Calculated properties

At the binary-encounter-Bethe (BEB) theory on G0W0 levels//ωB97X-D3(BJ) level, gaseous OCH3 (name: methoxy radical) (remark: not checked against measurements) shows a total ionisation cross section σ_ion for 100 eV electrons of 4.56 Å², a total ionisation cross section σ_ion for 200 eV electrons of 3.81 Å², a total ionisation cross section σ_ion for 500 eV electrons of 2.32 Å² and a total ionisation cross section σ_ion for 1000 eV electrons of 1.43 Å². According to B3LYP-D4/C-PCM, the second intermediate in the aqueous cleavage of the Si-Si bond of Si(OH)3-Si(SiH3)2GeH3 (a cluster model of SiGe) by OH⁻ (3 further explicit waters, etchant at 1 mol/L, associative path; at this point: with the bond broken and a new group on the center) has an interatomic distance r(Si-Si) for the bond to the departing group of 4.347 Å. At the DFT-HSE06 level, interstitial O near the interface of amorphous HfO2 on amorphous InGaZnO4 (3.8 Å into the amorphous HfO2 from interface 1, bonded to 3 Hf at charge +2, bonded to 1 Ga + 2 Hf + 1 In at charge -2) (remark: one site in one model; a metastable level; the defect moves or rebonds away from this site; its depth differs with its charge; this method missed its lab check; includes rebonding) shows a total mass-weighted displacement, -1/-2 of 32.1 amu^½ Å. According to PBEsol on HSE06 geometries, a substitutional ruthenium atom in carbon (C) in Fd3̄m (charge -1, spin 1/2, about C3v symmetry, nucleus: C with 4 C at 1.50 to 1.56 Å and 1 Ru at 2.47 Å, 2.47 Å from the atom with the most spin, mean of 3 alike) has an isotropic HFCC for ¹³C of -5.28 MHz, a ¹³C anisotropic hyperfine parameter b (A∥ = a + 2b) of -0.87 MHz and a N↑ − N↓ in the atom's Voronoi cell of 0.014 electrons. At the r2SCAN+rVV10 level, initially bare Rh(111), after adsorbing 12.1 Cl per nm² (0.75 nm² cell) (remark: a rebuilt layer, which a real surface needn't reach; r2SCAN+rVV10's magnetism here may be an artefact) shows a Q_Bader (mean) of added Cl bound to 2 Rh of -0.36 e and a mean bonded Cl-Rh interatomic distance, added Cl attached to 2 Rh of 2.360 Å. At the r2SCAN+rVV10 level, HBr-treated amorphous Al₂O₃ (bare before treatment, 9.9 HBr/nm² adsorbed) (1.11 nm² supercell) (remark: a rebuilt layer, which a real surface needn't reach; from a provisional projection; one patch of a glass that a learned potential made) shows a bond-averaged ICOHP before surface treatment for the retained back bonds to oxygen of a raised surface aluminum atom binding 3 added Br of -7.52 eV and a mean ICOHP per surviving Al–O back bond on the modified surface (lifted surface Al bonded to 3 of the added Br atoms) of -4.89 eV. At the BEEF-vdW on rev-vdW-DF2 geometries level, an ordered monolayer of the alkene C10H20 (Ge-H* + R-CH=CH2 → Ge-CH2CH2R*, R = octyl) on H/Ge(111) (1 ML, on-top sites) (grafting density 3.61 molecules/nm², 1 per simulation cell) (remark: not checked against measurements) shows an average reaction energy per adsorbate (uncoated surface and gas as reference, negative = favourable) of -1.58 eV. According to HSE06 on r2SCAN geometries, an O atom (bonded to 3 In; to 4 In without the defect; 3.63 Å from the defect) at interstitial H (charge +1; as a hydroxyl; nearest metals In at 2.4 Å, In at 2.7 Å, In at 2.7 Å, In at 2.8 Å and In at 2.8 Å) in amorphous In₂O₃ (remark: such values missed their lab check; a learned potential made the glass) has a ¹⁷O C_Q of 3.70 MHz. At the ωB97M-V/SMD//B3LYP-D4 level, the first intermediate in the aqueous cleavage of the Si-N bond of SiF3-N(SiH3)2 (a cluster model of silicon nitride) by OH⁻ (4 further explicit waters, etchant at 1 mol/L, associative path; at this point: adduct) (remark: a structure keeps a stray imaginary mode) shows a Si(central)–N(leaving) Wiberg index of 0.72, an IAO atomic charge at the Si centre of 1.97 e, an IAO charge on the leaving N of -1.33 e and a Wiberg bond order (WBO) of the new silicon–oxygen bond of 0.59. According to DFT-r2SCAN, oxygen replacing silicon at the Frank partial dislocation bordering an inserted extra plane in silicon (Si) in Fd3̄m (Burgers vector 1/3⟨111⟩, line along ⟨110⟩, fault plane (111), core structure: 5/7 ring, with every atom fourfold, one defect per 15.4 Å of line) has a dNN(O), bulk, q = 0 of 1.69 Å, a q_Löwdin(O), bulk, defect charge 0 of -0.78 e and a relaxation volume in the bulk, charge state 0 of -13.0 Å3. At the RPBE//rev-vdW-DF2 level, the reaction NiCp2* → Ni(Cp)* + (Cp)* on Ni/Si-terminated NiSi(111) precovered with 7.8 Ni per nm² (supercell area of 1.54 nm²) (remark: it binds differently on the clean surface; the clean surface's value is doubtful; the top lies below the separated reactants or products) shows a difference in gas-referenced transition-state energy between the covered and clean surfaces (covered − clean) of -1.95 eV. According to r2SCAN+rVV10, a ferroelectric o-phase (Pca21) ZrO₂ (001) layer between two grounded Ti-terminated TiB₂ (0001) contacts (tFE = 8 cation layers, TiB₂ (AlB₂ type) strained to the FE, abrupt interfaces, single domain, P referenced to Fm-3m fluorite) (remark: not checked against measurements; the film became distorted at an interface) has a film-center-to-bulk ratio of out-of-plane polarization of 92 %.